Calculated properties

Calculations on Sc2FeC2 (space group C2/m) with r²SCAN yield a density of states within about 0.2 eV of the Fermi energy of 0.466 states/eV per atom, a DOS spin polarization near EF of -27.57 % and a maximum local spin moment of 1.803 Bohr magnetons.
Calculations on the (010) surface of monoclinic RbO2 (space group #15) (4.5 Å slab) with TASK yield a density of states within about 0.2 eV of the Fermi energy of 1.732 states/eV per atom.
With BEEF-vdW, we obtain for the (001) surface of orthorhombic SrIrIn2Ga2 (space group #51) (21.8 Å slab) a density of states within about 0.2 eV of the Fermi energy of 0.398 states/eV per atom.
With HSE, we obtain for the (100) surface of monoclinic Ca2Rh2Sb (space group #15) (4.8 Å slab) a density of states within about 0.2 eV of the Fermi energy of 0.420 states/eV per atom.